DFT results

When the added Zr atom (originally bonded to 6 F) carrying 1 DME (DME = 1,2-dimethoxyethane) on β-ZrF4(100) decorated with a single ZrF4 unit (cell area 1.54 nm²) is calculated with r2SCAN+rVV10, the atoms-in-molecules (AIM) Bader charge of Zr is 2.86 e, the total Bader charge of the ligands is 0.21 e, the outward relaxation of the Zr atom is 0.05 Å, the minimum Zr-surface bond length is 2.00 Å and the remaining surface coordination of the Zr atom, ligands excluded is 4. We ran r2SCAN+rVV10 on the added Zr atom (originally bonded to 6 F) carrying 2 HCOO (the surface has 2 F fewer) on β-ZrF4(100) with one added ZrF4 unit (1.54 nm² cell) and found that its atoms-in-molecules (AIM) Bader charge of Zr is 2.87 e, its total Bader charge of the ligands is -1.28 e, its outward relaxation of the Zr atom is -0.06 Å, its minimum Zr-surface bond length is 2.07 Å and its remaining surface coordination of the Zr atom, ligands excluded is 4. We ran r2SCAN+rVV10 on Zr on Cd's site in zinc-blende CdTe (F-43m) and found that its net atomic charge of Zr from Bader analysis, defect charge state +2 is 1.79 e, its net atomic charge of Zr from Bader analysis, defect charge state +1 is 1.59 e and its net atomic charge of Zr from Bader analysis, defect charge state 0 is 1.32 e.